Calculated properties

## hydroxylated wurtzite ZnO(0001), with 5.6 bridging OH per nm², surface O atom (bonded to H and 2 Zn; accepting an H bond from O; 0.1 Å above the adsorbate-free surface's top heavy atom; one of 2 alike) beside intact adsorbed HfCp(NMe2)3, coverage 0.92 per nm²
r2SCAN ΔSCF on r2SCAN+rVV10 geometries results
remark: its lab check passed, but had no case like this; the slab has an unscreened polarization field; partly dissociated, with a bond stretched by over 18%; a bond of the surface opens; less sure, as electrons probably drifted into a level that the hole pulls down
O 1s XPS shift due to final-state effects, measured from the substrate's own peak: 0.97 eV